First-principles data

The Si–Si complex (Si_Al–Si_Al) in theta-Al2O3 (charge +1, spin 1/2, on the Al site with 4 O at a mean 1.77 Å and the Al site with 4 O at a mean 1.77 Å, about Cs symmetry, nucleus: O with 3 Al at 1.75 to 1.86 Å, 3.1 Å from the atom with the most spin) was studied in PBEsol on HSE06 geometries (remark: this charge is never the stable one), where its isotropic hyperfine parameter a for ¹⁷O equals -23.6 MHz, its uniaxial hyperfine constant b of the oxygen-17 nucleus (A∥ = a + 2b) equals -3.50 MHz, its ¹⁷O NQCC equals 3.05 MHz and its spin density integrated over the atom's Voronoi cell equals 0.041 electrons.
Within r2SCAN on HSE06 geometries, the F–Sr complex (F_O–Sr_Hf) in ordered Hf0.5Zr0.5O2 [Pc] (polar orthorhombic phase, Hf and Zr in alternate (001) planes, charge 0, spin 1/2, on the O site with 2 Hf and 1 Zr at a mean 2.11 Å, about C1 symmetry, nucleus: O with 1 Hf at 2.01 Å, 1 Zr at 2.14 Å, 1 O at 2.26 Å and 1 Sr at 2.52 Å, 2.26 Å from the atom with the most spin) (remark: this charge is never the stable one; the defect's images may have set the spin's place; in a test radical the isotropic part was over 25% off the all-electron value) is found to have an isotropic hyperfine parameter a for ¹⁷O of -69.3 MHz and a uniaxial hyperfine constant b of the oxygen-17 nucleus (A∥ = a + 2b) of -69.3 MHz.
Os on the Hf site in m-HfO2 (charge +1, spin 3/2, about C1 symmetry, nucleus: O with 1 Os at 1.89 Å and 2 Hf at 2.11 to 2.20 Å, 1.89 Å from the atom with the most spin) was studied in HSE06, where its isotropic hyperfine parameter a for ¹⁷O equals -5.30 MHz, its uniaxial hyperfine constant b of the oxygen-17 nucleus (A∥ = a + 2b) equals 5.63 MHz, its ¹⁷O NQCC equals -4.46 MHz, its EFG asymmetry parameter η equals 0.29, its spin density integrated over the atom's Voronoi cell equals 0.190 electrons and its s-orbital spin population in the atom's PAW sphere equals 0.003 electrons.
Within r2SCAN on HSE06 geometries, the Ge–N complex (Ge_Zr–N_O) in m-ZrO2 (charge 0, spin 1/2, on the O site with 3 Zr at a mean 2.09 Å, about C1 symmetry, nucleus: O with 1 Ge at 1.86 Å and 2 Zr at 2.07 to 2.18 Å, 2.73 Å from the atom with the most spin) (remark: this charge is never the stable one; in a test radical the isotropic part was over 25% off the all-electron value) is found to have an isotropic hyperfine parameter a for ¹⁷O of -6.49 MHz and a uniaxial hyperfine constant b of the oxygen-17 nucleus (A∥ = a + 2b) of -3.54 MHz.
The Fe–N complex (Fe_Ga–N_O) in monoclinic Ga2O3 (charge +1, spin 5/2, on the Ga site with 6 O at a mean 2.00 Å and the O site with 3 Ga at a mean 1.87 Å, about Cs symmetry, nucleus: O with 3 Ga at 1.82 to 2.06 Å and 1 Fe at 2.13 Å, 2.13 Å from the atom with the most spin, mean of 2 alike) was studied in PBEsol on HSE06 geometries, where its isotropic hyperfine parameter a for ¹⁷O equals -9.97 MHz, its uniaxial hyperfine constant b of the oxygen-17 nucleus (A∥ = a + 2b) equals -2.74 MHz, its ¹⁷O NQCC equals -2.82 MHz and its spin density integrated over the atom's Voronoi cell equals 0.084 electrons.